DFT results

| Formula | Symmetry | Theory | RPA energy gain of ferromagnetic over antiparallel alignment [meV per magnetic atom] |
|---|---|---|---|
| orthorhombic As4 F25 Fe2 H3 O2 | Pmc21 | the RPA on the spins' coupling (on r2SCAN+U's orbitals) | -208 |